DFT results

orthorhombic cobalt zirconium tantalum selenide CoZrTa$_3$Se$_4$ in Pbam by r2SCAN -> maximum local moment m$_{max}$ 0.46 Bohr magnetons, volume magnetization μ$_{0M}$ 0.00 T, absolute DOS spin polarization at E$_F$ 0.0 %, energy advantage of parallel spin alignment over the best alternative arrangement -12 meV per magnetic atom
orthorhombic BiMg$_2$O$_2$(PO$_4$) in Cmcm by HSE06, of the electrons alone, at long wavelengths -> birefringence magnitude 0.128, refractive index 1.781
ErGa4 in Imma by r2SCAN (remark: 4f levels left out) -> computed band gap 0.00 eV
hexagonal niobium telluride NbTe$_2$ in P6$_3$/mmc by r2SCAN (remark: the magnetic order is undecided) -> magnetic moment 0.00 μ_B/atom
monoclinic cesium thorium oxide Cs$_4$ThO$_4$ in C2/m by r2SCAN -> magnetic moment 0.00 μ_B/atom
tetragonal LiAu$_2$ intermetallic in I4/mmm by r2SCAN -> density ρ 13.80 g/cm3, cohesive energy 3.17 eV atom⁻¹, total density of states (TDOS) at E$_F$ 0.22 per eV per atom
hexagonal TiNbIn intermetallic in P6$_3$/mmc by linear response in PBEsol -> dimensionless e-ph coupling constant 0.32
cubic perovskite CsMgCl$_3$ in Pm$\bar{3}$m by time-dependent r²SCAN -> energy of the dominant peak in the electron energy-loss spectrum from time-dependent DFT 22.5 eV
rhombohedral silver hafnium nitride AgHf$_4$N$_3$ in R$\bar{3}$m by r2SCAN -> G-modulus 110.4 GPa, Young's modulus E 279 GPa
Au1 Lu1 Te2 in No. 113 by r²SCAN+rVV10 -> magnetic moment 0.00 μ_B/atom
orthorhombic rubidium sodium tantalum oxide RbNaTa$_2$O$_6$ in Amm2, ISPIN = 1 by r2SCAN -> density ρ 7.39 g/cm3, cohesive energy 6.33 eV atom⁻¹
cubic Nb$_6$PtAl intermetallic in Pm$\bar{3}$ by r2SCAN -> E$_f$ -0.36 eV atom⁻¹